Computed values

ClHTl in I4/mmm | PET-MAD-S 1.6 (machine-learned potential) | elastic tensor component C44 0.85 GPa | ν_VRH 0.107
In6P3AsSb2 in P3m1 | DFT-PBEsol | elastic tensor component C44 22.02 GPa | ν_VRH 0.306 | calculated Vickers hardness (empirical relation) 3.641 GPa | isotropic aggregate V_P 4.042 km s⁻¹ | v_t (polycrystal) 2.135 km s⁻¹ | Debye characteristic temperature from elastic data 231.9 K
CoPtSi in F4̄3m | hybrid DFT (HSE06) | elastic tensor component C44 65.27 GPa | ν_VRH 0.327 | isotropic aggregate V_P 5.417 km s⁻¹ | v_t (polycrystal) 2.745 km s⁻¹ | Debye characteristic temperature from elastic data 385.2 K
AlHf₂ in P6₃/mmc | SevenNet-l3i5 (machine-learned potential) | elastic tensor component C44 25.62 GPa | ν_VRH 0.353 | isotropic aggregate V_P 3.769 km s⁻¹ | v_t (polycrystal) 1.795 km s⁻¹ | Debye characteristic temperature from elastic data 222.0 K
AgAuBr₆ in P312 | DFT (LDA) | elastic tensor component C44 10.56 GPa | ν_VRH 0.413 | isotropic aggregate V_P 3.024 km s⁻¹ | v_t (polycrystal) 1.163 km s⁻¹ | Debye characteristic temperature from elastic data 133.7 K
ordered GaP₀.₈As₀.₂ in R3m | SevenNet-0 (machine-learned potential) | elastic tensor component C44 26.21 GPa | ν_VRH 0.320 | calculated Vickers hardness (empirical relation) 4.302 GPa | isotropic aggregate V_P 5.030 km s⁻¹ | v_t (polycrystal) 2.588 km s⁻¹ | Debye characteristic temperature from elastic data 310.9 K
Br₄Cs₄FrH in I4/m | DFT-PBEsol | elastic tensor component C44 3.19 GPa | largest normal-mode wavenumber at the simulation cell's Brillouin-zone center 399.5 1/cm | ν_VRH 0.278 | isotropic aggregate V_P 2.148 km s⁻¹ | v_t (polycrystal) 1.192 km s⁻¹ | Debye characteristic temperature from elastic data 111.5 K
HfNiGe2 in P4/nmm | PET-OMat-S (machine-learned potential) | elastic tensor component C44 85.87 GPa | ν_VRH 0.278 | isotropic aggregate V_P 4.651 km s⁻¹ | v_t (polycrystal) 2.579 km s⁻¹ | Debye characteristic temperature from elastic data 339.4 K
ordered Hf₀.₇₅Ti₀.₂₅RhBi in P4̄3m | AM05 | elastic tensor component C44 51.84 GPa | ν_VRH 0.330 | isotropic aggregate V_P 4.165 km s⁻¹ | v_t (polycrystal) 2.101 km s⁻¹ | Debye characteristic temperature from elastic data 254.9 K
Ag₃CsK₂Sb₂ in R3̄m | PET-OMat-S+D3(BJ) (machine-learned potential) | elastic tensor component C44 13.28 GPa | ν_VRH 0.267 | isotropic aggregate V_P 2.618 km s⁻¹ | v_t (polycrystal) 1.477 km s⁻¹ | Debye characteristic temperature from elastic data 155.0 K
TiMo2Pt in P42/mmc | MACE-MPA-0 (machine-learned potential) | elastic tensor component C44 54.74 GPa | ν_VRH 0.363 | isotropic aggregate V_P 5.449 km s⁻¹ | v_t (polycrystal) 2.527 km s⁻¹ | Debye characteristic temperature from elastic data 338.4 K
TiCoAl in I4mm | MACE-MPA-0 (machine-learned potential) | elastic tensor component C44 63.48 GPa | ν_VRH 0.327 | isotropic aggregate V_P 6.208 km s⁻¹ | v_t (polycrystal) 3.145 km s⁻¹ | Debye characteristic temperature from elastic data 436.7 K
ScLiZnAl in F-43m | PBEsol+SOC | elastic tensor component C44 67.26 GPa | ν_VRH 0.224 | isotropic aggregate V_P 6.065 km s⁻¹ | v_t (polycrystal) 3.616 km s⁻¹ | Debye characteristic temperature from elastic data 475.7 K
BaMgPd₂ in R3̄m | MACE-MPA-0 (machine-learned potential) | elastic tensor component C44 16.50 GPa | ν_VRH 0.291 | isotropic aggregate V_P 3.358 km s⁻¹ | v_t (polycrystal) 1.824 km s⁻¹ | Debye characteristic temperature from elastic data 205.4 K
Lu₂MgO₄ in Fd3̄m | DFT-PBEsol | elastic tensor component C44 77.77 GPa | ν_VRH 0.279 | isotropic aggregate V_P 5.392 km s⁻¹ | v_t (polycrystal) 2.987 km s⁻¹ | Debye characteristic temperature from elastic data 416.9 K
ordered BeS₀.₅Se₀.₅ in I4̄2d | PET-OMat-S (machine-learned potential) | elastic tensor component C44 73.84 GPa | ν_VRH 0.212 | isotropic aggregate V_P 6.935 km s⁻¹ | v_t (polycrystal) 4.192 km s⁻¹ | Debye characteristic temperature from elastic data 549.0 K